Simulation summary

compound, symmetry, system, expt., functional, remark, result
Sr2RuSnO6, #123, -, -, DFT-r2SCAN, doubtful, largest on-site spin moment 1.439 μB
SnSi11, P-4m2, -, -, DFT-PBEsol, -, enthalpy of formation 0.1 eV per atom
θ-TaN, P-6m2, +3% biaxial strain in the (0001) plane, "unstrained TaN (ε, hexagonal B35): band gap = 0 eV (a metal, no gap)", DFT (LDA), -, calculated electronic band gap 0.0 eV
ordered Si0.5Ge0.5, #156, -, -, WC, -, enthalpy of formation 0.0 eV per atom
ordered Ta5Ge1.5Si1.5, #42, -, -, MACE-MPA-0 (machine-learned potential), -, enthalpy of formation -0.5 eV per atom
BePTe3, -, sheet, -, DFT-PBEsol, -, average nearest-neighbor distance ⟨dNN⟩ 2.455 angstrom; thickness excluding van der Waals radii 3.330 angstrom; unit-cell parameter a 6.559 angstrom; average distance from the Te site to its first coordination shell 2.465 angstrom
PdNi5Sn2, #25, -, -, RPBE, doubtful: it includes the strain energy of another functional's geometry, enthalpy of formation -0.2 eV per atom
FeCr2O4, Fd-3m, -, "formation enthalpy = -1444.7 kJ/mol (chromite, 298 K)", DFT-PBE, doubtful: it includes the strain energy of another functional's geometry, enthalpy of formation -1.7 eV per atom
Cd2ZnCl6, P-3m1, -, -, PBE+D3(BJ), -, minimum optical phonon frequency ω_min at the Γ point (imaginary modes negative) 17.64 cm⁻¹
GaAlPAs, Pmm2, +1% biaxial strain in the (001) plane, -, DFT-PBEsol, -, minimum optical phonon frequency ω_min at the Γ point (imaginary modes negative) 60.05 cm⁻¹; one-third of the trace of the high-frequency dielectric tensor 10.59; long-wavelength index of refraction (isotropic average) 3.255
ordered CdS0.5Se0.5, #166, -, -, PET-OMAD-S (machine-learned potential), -, enthalpy of formation -0.5 eV per atom
HfNBr, -, sheet, -, DFT-PBE, -, average nearest-neighbor distance ⟨dNN⟩ 2.347 angstrom; thickness excluding van der Waals radii 5.909 angstrom; unit-cell parameter a 3.584 angstrom; cell length b 4.150 angstrom; average Hf-site bond length (4 nearest neighbors) 2.145 angstrom